- Ba<sub>6</sub>Au<sub>3</sub>SbAs<sub>2</sub> in No. 71: r²SCAN+D4 energy relative to the composition-weighted average of Ba<sub>2</sub>AuSb and Ba<sub>2</sub>AuAs in their Fm-3m forms 0.672 meV/atom